crystal	space group	system	theory	remark	isotropic hyperfine parameter a for ²⁷Al [MHz]	²⁷Al anisotropic hyperfine constant b (A∥ = a + 2b) [MHz]
wurtzite aluminum nitride	P6_3mc, hexagonal	Mg(Al)-Si(Al) complex, charge +1, spin 1/2, about C1 symmetry, nucleus: Al with 4 N at 1.87 to 1.91 Å, 1.91 Å from the atom with the most spin	DFT-HSE06	the isotropic part lacks core polarization	-25.3	0.95
θ-alumina	-	Hf(Al)-Hf(Al) complex, charge +1, spin 1/2, on the Al site with 6 O at a mean 1.93 Å and the Al site with 6 O at a mean 1.93 Å, about Cs symmetry, nucleus: Al with 6 O at 1.84 to 2.01 Å, 3.01 Å from the atom with the most spin, mean of 2 alike	PBEsol on HSE06 geometries	the isotropic part lacks core polarization	15.6	0.58